First-principles data

With r2SCAN+rVV10, we obtain for AgCuIn2Te4 (space group I-42m) a bulk modulus B0 of 49 GPa.
With r²SCAN, we obtain for Pt2Ga2O7 (platinum gallium oxide) (space group P2/m, monoclinic) a bulk modulus B0 of 193 GPa.
With r²SCAN, we obtain for GdLuO2(O2) (space group Cm, monoclinic) an enthalpy of formation of -3.1 eV/atom.
Calculations on a (1 0 1)-oriented surface of Y4TaN5 (yttrium tantalum nitride) (space group C2/m, monoclinic) with r²SCAN yield an E_surf of 1.2 J m-2.